Calculated properties

DFT-PBE predicts that ordered GeS1.5Te0.5 (Ima2, no. 46) has a density of 4.686 g/cm³, a mean distance to the nearest neighbour of 2.484 Å, a lattice constant a of 6.949 Å, a lattice constant b of 10.38 Å, a lattice constant c of 7.253 Å and a mean distance from the Ge site to its 6 nearest neighbours of 2.564 Å. DFT-PBE gives BaNi2GePb (I4mm, no. 107) a density of 7.709 g/cm³, a mean distance to the nearest neighbour of 2.635 Å, a lattice constant a of 4.445 Å, a lattice constant c of 11.65 Å and a mean distance from the Pb site to its 4 nearest neighbours of 2.625 Å.